Computed values

tetragonal Ba2CuH6 [I4/mmm]; DFT-HSE06; computed Eg: 0.00 eV
trigonal MoCl6 [P-31m]; rev-vdW-DF2; computed Eg: 0.89 eV
orthorhombic CoCuO4 [Cmmm], using the IrCuO4 cell parameters; DFT-HSE06; computed Eg: 0.00 eV
Cs2KRuC6N6 [Fm-3m]; SCAN+rVV10; computed Eg: 0.00 eV
scheelite-type SrZnF4, biaxially strained by +1.5% in the (100) plane; DFT-HSE06; computed Eg: 7.53 eV
Pb2SnSTeSe [Cmcm]; HSEsol; computed Eg: 0.46 eV
FeB-type TiSi [Pnma], [001], [010] shear strain component = +4.5%; TM; computed Eg: 0.00 eV [observed: unstrained TiSi (Pnma): band gap = 0 eV (metallic, no gap)]
orthorhombic ordered CaCuAs0.5Sb0.5 [Pmmn]; DFT-PBEsol; computed Eg: 0.00 eV
alpha-O [C2/m], at p = 3 GPa; rVV10; computed Eg: 0.51 eV
RbInMo2O8 [P-3m1]; DFT (LDA); computed Eg: 4.07 eV
kyanite (Al2SiO5), +2% biaxial (001) strain at constant perpendicular cell length; DFT-HSE06 (remark: doubtful: a label or description may not fit the structure that was computed); computed Eg: 7.32 eV [observed: unstrained Al2SiO5 (kyanite, P-1): band gap = 9.4 eV (300 K, normal-incidence specular reflectance)]
hexagonal Sb3S4 [P6_3/m]; HSEsol; computed Eg: 0.00 eV